crystal	space group	case	theory	remark	result
PtNi3	I4/mmm	(100) surface, 9.0 Å film	HSEsol	doubtful: it includes the strain energy of another functional's geometry	surface energy 1.8 J/m²
YH6Cu3O6Cl3	P-3m1	S substituting for Cl (14-fold site), 1 in 6	DFT (PBEsol)	not the ground state	net spin moment of the cell 5 μB; largest spin moment on one atom 0.560 μB